Task: estimate the r²SCAN result for Ba2TaNbO6 (Fm-3m).
Answer: atomic volume 14 Å^3/atom

Q: What does r²SCAN give for CrZnKO$_{4}$F (Pna2$_{1}$)?
A: The B$_{0}$ is 45 GPa.

Task: estimate the PBEsol result for the (001) surface plane of HfScB$_{4}$ (C2/m).
Answer: vacuum work function 4.0 eV

Task: estimate the r²SCAN result for the (100) surface plane of PtS$_{2}$ (Fd$\bar{3}$m).
Answer: E$_{surf}$ 0.9 J m-2

Q: What does r²SCAN give for Ag6GeSi2O9 (P212121)?
A: The ΔE$_{f}$ is -1.4 eV/atom.

Task: estimate the r²SCAN result for Sr4Ga7Al3Ge13 (P-43n).
Answer: ΔE$_{f}$ -0.3 eV/atom

Task: estimate the r²SCAN+DMFT at 600 K with no U on the anions result for MoAcO$_{3}$ (Pnma) (double counting: following, bands: r2scan, kelvin: 600, wavelength: 633).
Answer: DMFT reflectance at 633 nm 19 %, α$_{DMFT}$(λ = 633 nm) 17.2 per μm, E(α = 5 μm⁻¹) in DMFT (insulator) 1.1 eV and α$_{sol}$ (200 nm film, DMFT) 75 %

Q: What does r²SCAN give for Ti$_{4}$CsGe$_{2}$Si$_{2}$Te$_{4}$ (Cmm2)?
A: The ΔE$_{f}$ is -0.8 eV/atom.

Task: estimate the r²SCAN result for Zr3Sn5O16 (Cmmm).
Answer: B$_{0}$ 208 GPa

Task: estimate the r²SCAN result for BeMgS$_{2}$ (I$\bar{4}$2d) (temperature: 300).
Answer: lattice contribution to the thermal conductivity at room temperature, maximized over direction (Boltzmann equation, r2SCAN functional) 25.54 W m-1 K-1, average lattice thermal conductivity κ$_{L}$ at room temperature without isotope scattering (Boltzmann transport equation, r2SCAN) 25.05 W m-1 K-1, r2SCAN BTE 4ph share of heat-carrying phonon scattering at room temperature 5.5 %, κ-weighted median phonon MFP (r2SCAN, BTE, 300 K) 94.0 nm, a-axis lattice thermal conductivity at room temperature (r2SCAN, phonon BTE) 25.54 W m-1 K-1 and κ$_{L}$ along b at room temperature (r2SCAN, phonon BTE) 25.54 W m-1 K-1

Q: What does r²SCAN give for IrSi$_{2}$ (Fm$\bar{3}$m)?
A: The ΔE$_{f}$ is -0.5 eV/atom.

Task: estimate the r²SCAN+rVV10 result for AlCuGe$_{2}$N$_{4}$ (Pc).
Answer: modulus of elasticity in shear 104 GPa and Young's modulus E 266 GPa